Computed values

- loss of one H atom from adsorbed CH$_{3}$CH$_{2}$I to the Ir(111) surface, leaving CH$_{2}$CH$_{2}$I* and H*, at a fluorine precoverage of 11.6 atoms per nm², slab area 1.03 × 10⁻¹⁴ cm² per cell: r²SCAN+rVV10//rev-vdW-DF2 (remark: not checked against measurements) reaction energy with each species adsorbed separately -0.12 eV
- Cl-covered GaAs(110) at a coverage of 13.3 Cl atoms/nm², starting from the clean surface, periodic surface cell, 1.35 nm² in area: rev-vdW-DF2//r²SCAN+rVV10 (remark: a rebuilt layer, which a real surface needn't reach; r2SCAN+rVV10 missed its lab check on level shifts) shift of the vacuum level from the unmodified surface, relative to the potential deep in the slab 1.44 eV